First-principles data

compound & space group & system & theory & remark & result \\
\hline
Si–Si bond cleavage in the silicon cluster model SiF₃-SiF₃ by HF in water & - & plus 3 explicit H2O, etchant conc. 1 M, proceeding associatively & ωB97M-V/SMD//B3LYP-D4 & this method missed its lab check & electronic energy of the reactant complex relative to the separated reactants -59.8 kJ/mol; electronic energy of the first transition state relative to the separated reactants (Si-F forms and H transfer) -57.8 kJ/mol; electronic energy of the first intermediate relative to the separated reactants (adduct) -94.6 kJ/mol; electronic energy of the second intermediate relative to the separated reactants (with the bond broken and a new group on the center) -38.6 kJ/mol; electronic energy of the third transition state relative to the separated reactants (Si-O forms and H transfer) -37.0 kJ/mol; electronic energy of the product complex relative to the separated reactants -198.8 kJ/mol \\
alpha-aluminum oxide & - & complex of a magnesium-on-aluminum substitution and a silicon-on-aluminum substitution (Mg_Al–Si_Al), charge +1, spin 1/2, about C1 symmetry, nucleus: O with 3 Al at 1.87 to 2.05 Å and 1 Mg at 2.33 Å, with the most spin & r2SCAN on HSE06 geometries & in a test radical the isotropic part was over 25% off the all-electron value & isotropic ¹⁷O hyperfine coupling a -78.0 MHz; axial ¹⁷O hyperfine coupling b (A∥ = a + 2b) -92.3 MHz \\
aqueous species VO(H₃SiO₄)₂(H₂O)₃⁺ & - & distorted octahedral, singlet, ligand bound by 2 O, protonated at O ×6; ligand, in any protonation state: silicate & B3LYP-D4/C-PCM with no outer waters & - & O-H bond length of the most positive H 0.973 Å; zero-point energy 463.2 kJ/mol; coordination number of V 6 \\
the gas-phase protolysis HfI4 + (CH3)2NNH2 → Hf(CH3N(CH3)NH)I3 + HI & - & - & PBE0-D3(BJ)//ωB97X-D3(BJ) & the same calculation in ωB97M-V missed its lab check on transition metals' reaction enthalpies & reaction enthalpy at 298 K -1.4 kJ/mol \\
SiO₂/Si(001) interface & - & Si atom (bonded to 1 F at 1.58 Å and 3 O at 1.60 to 1.63 Å; bonded to the added F; 1.9 Å into the amorphous SiO2 from the interface) at a regular Si-Si bond with added 2 F (charge 0; 1.1 Å into the amorphous SiO2 from the interface) in a stack & HSE06 ΔSCF & atoms' shifts narrowly missed their lab check; one small model of the interface; atoms move off their sites; the frozen core made Si's shifts 12% too large in test molecules; includes this model's interface dipole & core-level Si 2p binding-energy shift (relative to the mean line inside the Si without the defect) 4.19 eV \\
gas-phase conversion of Pt(OH)F₅ to Pt(OH)₂F₄ via protonolysis by H₂O with release of HF & - & - & transition-state theory with Eckart tunneling on PBE0-D3(BJ)//ωB97X-D3(BJ) & the same calculation in ωB97M-V missed its lab check on rates; strong spin-orbit coupling is left out & log10 of the rate constant in cm³ molecule⁻¹ s⁻¹ (100 °C, high-pressure limit) -20.3; log10 of the rate constant in cm³ molecule⁻¹ s⁻¹ (200 °C, high-pressure limit) -18.6; log10 of the rate constant in cm³ molecule⁻¹ s⁻¹ (300 °C, high-pressure limit) -17.5; log10 of the rate constant in cm³ molecule⁻¹ s⁻¹ (400 °C, high-pressure limit) -16.7 \\
the reaction Ni(CO)4* → Ni(CO)3* + CO* on Ni/Si-terminated NiSi(111) precovered with 7.8 Ni per nm² & - & 1.16 nm² cell & harmonic transition-state theory on r2SCAN+rVV10//rev-vdW-DF2 & the same calculation in rev-vdW-DF2 missed its lab check on clean surfaces' barriers; an adsorbed state may be short-lived; it may split as it lands; the saddle is mainly another motion than the bond's breaking; may be too fast, as any rise to the separated fragments isn't counted & log10 of the forward rate constant in s⁻¹ (200 °C) 11.8; log10 of the forward rate constant in s⁻¹ (300 °C) 11.9; log10 of the forward rate constant in s⁻¹ (400 °C) 12.0 \\
Si(111), with one Cl on each top Si atom & - & etch step (*Si)2SiCl2 + F2(g) → (*Si)SiCl2F + *SiF (F2 breaking the Si-Si back bond; once the site has reacted with 1 Cl2), 1.15 nm² cell & r2SCAN+rVV10 & an adsorbed atom starts beneath the surface; includes the strain of a crowded layer & length of the new Si-F bond in the product (shorter of two) 1.58 Å; length of the new Si-F bond in the product (longer of two) 1.64 Å \\
amorphous oxide of In and Zn in the atomic ratio 1:3 & - & O atom (bonded to 1 In and 3 Zn; 3.32 Å from the defect) at interstitial H (charge +1; as a hydroxyl; nearest metals Zn at 2.3 Å, Zn at 2.4 Å, In at 2.7 Å, Zn at 2.9 Å and Zn at 3.2 Å) & LAK on r2SCAN geometries & such values missed their lab check; a learned potential made the glass; includes a lasting rearrangement of the glass & quadrupole coupling C_Q of ¹⁷O -2.35 MHz \\
amorphous phase of Ta₂O₅ & - & one Kr atom, at one cell's bottleneck, in a ring of 6 Ta and 6 O atoms, centred 1.97 Å from the nearest atom of the undisturbed glass, closest contact Kr to O 2.75 Å & rev-vdW-DF2 on r2SCAN+rVV10 geometries & not checked against measurements; a learned potential made the glass; bonds of the glass change & barrier to permeation (highest point of the easiest path through the glass, relative to the free gas) 2.20 eV; barrier to diffusion (highest point of the easiest path through the glass, relative to the lowest site) 1.93 eV \\
Al & Fm-3m & S migration by the interstitial mechanism, under 1 bar each of H2S and H2, as if the solution stayed dilute and no compound formed & RPBE + harmonic transition-state theory on rescaled r2SCAN geometries and vibrations & not checked against measurements; the barrier differs much at the rougher settings that chose the path & log10 of the permeability in atoms/(m s) (100 °C) -14.4; log10 of the permeability in atoms/(m s) (400 °C) 1.0; log10 of the permeability in atoms/(m s) (800 °C) 8.2 \\
hafnia & No. 29 & silicon-on-hafnium substitution (Si_Hf), M_tot = 1 μ_B at q = -1, M_tot = 0 μ_B at q = -2 & HSE06 + one-dimensional multiphonon theory & such values missed their lab check badly, and real capture can be far faster & direct multiphonon capture cross-section at 300 K (electron capture at charge -1) 7.4e-17 cm²; direct multiphonon capture cross-section at 150 K (electron capture at charge -1) 2.2e-17 cm²; direct multiphonon capture cross-section at 450 K (electron capture at charge -1) 1.2e-16 cm²; direct multiphonon capture coefficient at 300 K (electron capture at charge -1) 6.3e-10 cm³/s; activation energy of the capture cross-section near 300 K (electron capture at charge -1) 0.03 eV \\
formation of cyclo[CCCHCHCH]* and H* from cyclo[CCHCHCHCH]* on the Ir(100) facet & - & - & optB88-vdW//rev-vdW-DF2 & not checked against measurements & reaction energy (each species adsorbed separately) -0.03 eV \\
(101̄0)-cut slab of B4 (wurtzite, P63mc) AlN with 6 cationic layers and vacuum on both sides & - & unpassivated slab, 3×2 in-plane supercell, 1 Sc in place of Al per 92 Å², dopants in the outermost cation plane & r2SCAN+rVV10 & not checked against measurements & mean effective coordination number of Sc 2.9; mean bond length of Sc 2.006 Å; mean Bader charge of Sc 1.86 e; mean change in the bond vectors far from the dopants 0.00 Å \\
InGaZnO₄ (amorphous) & - & O atom (neighbours Ga at 1.89 Å (which has 3 O), Zn at 1.99 Å (4 O), Zn at 2.04 Å (4 O), In at 2.25 Å (5 O); 2.82 Å from the defect) at an O vacancy holding one H (charge 0; as H on metal; the missing O was bonded to 1 In, 1 Ga and 2 Zn; nearest metals Ga at 2.0 Å, Zn at 2.2 Å, In at 2.3 Å, Zn at 2.4 Å and In at 3.5 Å) & HSE06 on r2SCAN geometries & not checked against measurements; a learned potential made the glass; it may ionize in a larger cell; this form is never the stable one in HSE06 & isotropic ¹⁷O hyperfine coupling -148 MHz; principal ¹⁷O hyperfine value (smallest in size) -136 MHz; principal ¹⁷O hyperfine value (middle in size) -137 MHz; principal ¹⁷O hyperfine value (largest in size) -172 MHz \\
RuTi & Pm-3m & Ga migration by the vacancy mechanism, on Ti's site, paired with a vacancy of Ti & r²SCAN & not checked against measurements & solute-vacancy binding energy (positive if they attract) -0.14 eV \\